[r2SCAN+rVV10] perovskite-phase SrTiO3 with Pb occupying 1 of the Sr sites in 8 formula units, stress-free, space group R3 (remark: not checked against measurements): mean bond length of Sr = 2.742 Å, shortest bond of Sr = 2.643 Å, effective coordination number of Sr = 11.6, largest displacement of Sr from its ideal site = 0.08 Å, mean bond length of Pb = 2.755 Å, shortest bond of Pb = 2.653 Å